Simulation summary

| crystal | functional | remark | result |
|---|---|---|---|
| Nb substitutional at the Zr site of freestanding single-layer 1T-ZrSe2 | HSE | not checked against measurements | formation energy when neutral (from bcc Nb and hcp Zr) 2.26 eV |
| interstitial Fe inside the layer in free-standing monolayer 2H-WS2 | r²SCAN+rVV10 | the same atoms are lower as another defect; not checked against measurements | formation enthalpy of the neutral defect with respect to bcc Fe 5.98 eV |
| substrate-free 1L 1T-PtS2 containing an intralayer Pt interstitial | r²SCAN+rVV10 | the same atoms are lower as another defect; not checked against measurements | E_f(q = 0), μ_Pt = μ(fcc Pt) 2.90 eV; neutral defect formation energy (Pt-rich) 2.90 eV; neutral defect formation energy (S-rich) 4.00 eV |
| Ir on Mo's site in free-standing monolayer 2H-MoS2 | r²SCAN+rVV10 | not checked against measurements | E_form (neutral, vs. fcc Ir and bcc Mo) 4.37 eV |
| P on S's site in free-standing monolayer 1T-SnS2 | rev-vdW-DF2 | a lower bound, as the guest's own compounds aren't counted; not checked against measurements | E_f (q = 0), Sn-rich, μ_P from black P 1.68 eV; E_f (q = 0), S-rich, μ_P from black P 2.24 eV |
| O adatom on freestanding monolayer 2H-WSe2 under 4% biaxial tensile strain | rev-vdW-DF2 | the same atoms are lower as another defect; not checked against measurements | ΔH_f(q = 0) vs O2 gas 0.26 eV |
| Pd adatom on a freestanding 1T-phase PtSe2 monolayer | HSE | a hybrid suits the metal reservoir poorly; not checked against measurements | E_f(q = 0), μ_Pd = μ(fcc Pd) 1.22 eV |
| Ti_Mo–H_ad complex in free-standing monolayer 2H-MoTe2 | HSE | the same atoms are lower as another defect; a lower bound, as the guest's own compounds aren't counted; not checked against measurements | ΔE_f(D⁰) for Mo-rich growth, with hcp Ti and H2 gas as the Ti and H reservoirs -0.03 eV; ΔE_f(D⁰) for Te-rich growth, with hcp Ti and H2 gas as the Ti and H reservoirs -1.03 eV |
| Cu on Se's site in free-standing monolayer 2H-MoSe2 | HSE | not checked against measurements | formation energy when neutral (from fcc Cu and solid Se) 3.22 eV |
| freestanding monolayer h-BN with Ge substituted at the B site | HSE | depends on the cell's size; a lower bound, as the guest's own compounds aren't counted; not checked against measurements | ΔE_f, neutral charge state, B-rich, Ge supplied by diamond-cubic Ge 4.87 eV; ΔE_f, neutral charge state, N-rich, Ge supplied by diamond-cubic Ge 2.20 eV |
| N on As's site in free-standing monolayer arsenene (buckled honeycomb) | HSE | not checked against measurements | E_f(q = 0), N2 gas and solid As references 2.03 eV; formation energy when neutral (with As from the monolayer itself and the rest from the elements) 2.01 eV |
| Ti substitutional at the Hf site of freestanding single-layer 1T-HfSe2 | rev-vdW-DF2 | not checked against measurements | formation energy when neutral (from hcp Ti and hcp Hf) 0.75 eV |
| Co on Hf's site in free-standing monolayer 1T-HfS2 | r²SCAN+rVV10 | not checked against measurements | formation energy when neutral (from hcp Co and hcp Hf) 5.76 eV |
| interstitial atom of H sitting inside the free-standing InSe monolayer | HSE | not checked against measurements | ΔH_f(q = 0) vs H2 gas 1.54 eV |
| OH on Se's site in free-standing monolayer PdSe2 (pentagonal) | HSE | a hybrid suits the metal reservoir poorly; not checked against measurements | formation energy when neutral (from O2 gas, H2 gas and solid Se) -0.10 eV |
| an adatom of Ni on free-standing monolayer 1T-ZrS2 | rev-vdW-DF2 | not checked against measurements | E_f(q = 0), μ_Ni = μ(fcc Ni) 0.15 eV |
| interstitial atom of Cl sitting inside the free-standing BiOCl monolayer | r²SCAN+rVV10 | the same atoms are lower as another defect; not checked against measurements | ΔH_f(q = 0) vs Cl2 gas 4.84 eV |
| Sn substitutional at the Se site of freestanding single-layer 1T-SnSe2 | HSE | depends on the cell's size; not checked against measurements | formation energy when neutral (from α-Sn and solid Se) 1.21 eV; neutral defect formation energy (Sn-rich) 0.60 eV; neutral defect formation energy (Se-rich) 2.42 eV |
| O-adatom defect on free-standing monolayer PdS2 in the pentagonal phase | r²SCAN+rVV10 | not checked against measurements | ΔH_f(q = 0) vs O2 gas -1.07 eV |
| vacancy of Sb in free-standing monolayer antimonene (buckled honeycomb) | r²SCAN+rVV10 | depends on the cell's size; not checked against measurements | formation energy in the neutral charge state (μ_Sb from bulk Sb) 1.59 eV; formation energy when neutral (with Sb from the monolayer itself) 1.78 eV |
| P at the Se site of monolayer SnSe in its puckered, phosphorene-type phase (free-standing) | HSE | depends on the cell's size; not checked against measurements | formation energy when neutral (from black P and solid Se) 1.84 eV |